Computed values

Formula & Symmetry & Case & Functional & Enthalpy of formation [eV atom⁻¹] \\
\hline
PtNa & P4/mmm, tetragonal & - & r2SCAN & -0.18 \\
Hf18Ge10O & Fmm2 & no spin & r2SCAN & -0.84 \\